formula; symmetry; case; lab value; theory; calculated widest DOS gap near the Fermi level E_F [eV]; calculated E_gap (HOMO-LUMO) [eV]
gray elemental selenium; -; Mg_Se center, 1.85% Mg substitution; undoped Se (P3121): band gap 1.86 eV; LC-ωPBE; 6.017; 6.017
W2Mo3S4Se6; Cm; neutral S vacancy (site 1 of 4), 30-atom cell; -; HSE06+D3(BJ); 0.952; 0.952